Calculated properties

0.5 ML O(3-fold hollow)/Mo(110)-(2×1), Cl atom (in Cl4Ta; bonded to Ta, and to 2 Mo of the surface) of reacted TaCl5 (split into Cl4Ta (on Mo and O) and Cl (on Mo)), surface coverage 0.89 nm⁻²; RPBE ΔSCF on r2SCAN+rVV10 geometries (remark: not checked against measurements; other products may be lower); chemical shift ΔEb of the Cl 2p3/2 photoelectron line against its mean position for the different Ta-bonded Cl atoms in TaCl₅ vapour, on adding the substrate's work function before adsorption: -1.97 eV
adsorbate-free Ru(0001), Cl atom (bonded to Nb, and to Ru of the surface; one of 2 alike) of intact adsorbed NbCl5, surface coverage 0.99 nm⁻²; RPBE ΔSCF on r2SCAN+rVV10 geometries (remark: not checked against measurements); chemical shift ΔEb of the Cl 2p3/2 photoelectron line against NbCl₅ vapour (Cl on Nb, 2.32 Å from its non-hydrogen neighbour) once the substrate's work function before adsorption is added: -1.65 eV
OH-terminated α-cristobalite SiO₂(101) bearing 4.9 single Si–OH groups per square nanometer, Cl atom (in Cl3HOW; bonded to W; accepting an H bond from O) of the adsorbed product of the step O-WCl4* + H2O → O-WCl3(OH)* + HCl (earlier: WCl5 binds at O-H and loses Cl as HCl), surface coverage 0.61 nm⁻²; HSE06 ΔSCF on r2SCAN+rVV10 geometries (remark: not checked against measurements; the product may have lower forms); ΔBE(Cl 2p3/2) vs. Cl bonded to H in HCl(g): -2.98 eV
pristine monoclinic HfO₂(1̄11), Cl atom (bonded to Mo, and to Hf of the surface; one of 2 alike) of intact adsorbed MoO2Cl2, surface coverage 0.76 nm⁻²; r2SCAN ΔSCF on r2SCAN+rVV10 geometries (remark: not checked against measurements); ΔBE(Cl 2p3/2) vs. Cl bonded to Mo in MoO₂Cl₂(g): -2.67 eV; ΔBE_initial(Cl 2p3/2) vs. Cl bonded to Mo in MoO₂Cl₂(g): -1.35 eV; final-state relaxation contribution to the Cl 2p3/2 chemical shift from chlorine bonded to molybdenum in the free MoO₂Cl₂ molecule: -1.32 eV